Within B3LYP-D4/C-PCM with 12 explicit outer waters, [ScBr(H2O)5]²⁺ dissolved in water (singlet state, octahedral geometry) (remark: a species may have a lower form) is found to have an average Sc–Br bond length of 2.655 Å, a mean Sc–O(water) bond distance of 2.132 Å, a number of hydrogen bonds accepted from the solute by outer-shell water molecules of 10 and a hydrogen-bond number N_HB (donor: outer waters, acceptor: solute) of 3.